Calculated properties

We ran PET-OMat-S (machine-learned potential) on the Hf_i[0] defect in HfZrVS6 (R3) (36-atom simulation cell, with respect to the elemental phases) (remark: doubtful: it includes the strain energy of another functional's geometry) and found that its formation energy is -3.88 eV.

When a (100)-oriented ZrNb2C2 surface (Immm) (6.4 Å thick) is calculated with r2SCAN+SOC, the work function φ is 3.34 eV.

We ran MACE-MPA-0 (machine-learned potential) on MoSn2O6 (P4_2/mnm) and found that its arithmetic mean of the Voigt and Reuss shear moduli is 73.50 GPa, its Hill-averaged Young's modulus is 194.7 GPa, its single-crystal elastic constant C11 is 223.6 GPa, its single-crystal elastic constant C12 is 154.6 GPa, its single-crystal elastic constant C13 is 149.0 GPa and its single-crystal elastic constant C33 is 338.5 GPa.

When the Sb_Rh defect in TiRh3 (Pm-3m) (on 1 of 24 sublattice sites) is calculated with r2SCAN, the substitution energy is -0.75 eV.

We ran HSE06 on the In_V defect in MoVTe4 (P-3m1) (on 1 of 6 sublattice sites) (remark: doubtful: the moment doesn't fit the electron count, so bands are partly filled on this k-mesh) and found that its calculated gap between the highest occupied and lowest unoccupied levels is 0.000 eV, its total spin magnetic moment of the cell is 8.5 μB and its maximum local spin moment is 2.246 μB.

When V7Ru5 (Cmmm) is calculated with HISS, the density of electronic states g(E) within roughly 0.4 eV on either side of the Fermi level is 0.768 states/eV per atom.

When the (100) surface of Ni3Cu2Ga (Cmmm) (5.5 Å film) is calculated with PBEsol, the work function φ is 4.96 eV.

When the Ga_Y[0] defect in YRuGa (P-6m2) (36-atom simulation cell, with respect to the elemental phases) is calculated with r2SCAN, the formation energy is 1.94 eV.